crystal & case & functional & remark & dissociation energy at 0 K [eV] \\
\hline
gas-phase dissociation HfCl3(OtBu)⁺ → HfCl2(OtBu) + Cl⁺ & - & ωB97M-V//ωB97X-D3(BJ) & not checked against measurements & 8.38 \\
reaction WCl$_4$⁺(g) → WCl$_3$⁺(g) + Cl(g) & - & ωB97M-V//ωB97X-D3(BJ) & not checked against measurements; a ground state's spin is unsure & 3.86 \\
gas-phase dissociation SiMe(OSiH3)⁺ → SiMe⁺ + SiH3O & - & ωB97M-V//ωB97X-D3(BJ) & not checked against measurements & 4.29 \\
the gas-phase dissociation Fe(CO)2(NO)2⁺ → Fe(CO)2(NO) + NO⁺ & - & ωB97M-V//ωB97X-D3(BJ) & not checked against measurements; spin-contaminated & 3.33 \\
Nb(SH)$_2$ + SH⁺ product channel in the gas-phase dissociation of Nb(SH)$_3$⁺ & - & ωB97M-V//ωB97X-D3(BJ) & not checked against measurements & 6.44 \\
the gas-phase dissociation SbO2(OH)⁻ → SbO2⁻ + OH & - & ωB97M-V//ωB97X-D3(BJ) & not checked against measurements & 2.28 \\
gas-phase dissociation InMe2(OtBu)⁻ → InMe2⁻ + OtBu & - & ωB97M-V//ωB97X-D3(BJ) & not checked against measurements & 2.76 \\
bond cleavage in gaseous TeO$_2$Br$_2$⁻ yielding TeOBr$_2$⁻ and a neutral O atom & - & ωB97M-V//ωB97X-D3(BJ) & not checked against measurements & 2.84 \\
gas-phase dissociation CF3CF2CHF2⁻ (much stretched) → CHF2CFCF3 + F⁻ & parent molecule: 1,1,1,2,2,3,3-heptafluoropropane & ωB97M-V//ωB97X-D3(BJ) & not checked against measurements; the ion is at best metastable & 1.46 \\
the gas-phase dissociation MnO3⁺ (rearranged) → MnO2⁺ + O & - & ωB97M-V//ωB97X-D3(BJ) & not checked against measurements; unsure, as CCSD(T) disagrees; the double hybrid and the other functionals disagree; spin-contaminated; a ground state's spin is unsure & 3.61 \\
gas-phase dissociation GaMe(NH3)⁺ → GaMe + NH3⁺ & - & ωB97M-V//ωB97X-D3(BJ) & not checked against measurements & 3.74 \\
gas-phase dissociation Zr(NH2)2(NMe2)⁻ → Zr(NH2)2⁻ + NMe2 & - & ωB97M-V//ωB97X-D3(BJ) & not checked against measurements & 3.56 \\